Calculated properties

PBE0-D3(BJ) on r2SCAN+rVV10 geometries predicts that one HCl molecule in glassy SiO<sub>2</sub> (remark: not checked against measurements; a learned potential made the glass) has an overall permeation barrier along the optimal minimum-energy path (MEP) through the glass, referenced to the isolated gas species (5-cell median) of 1.22 eV and an activation energy for diffusion, from the most stable site to the top of the easiest path through the glass (median of 5 cells) of 1.67 eV.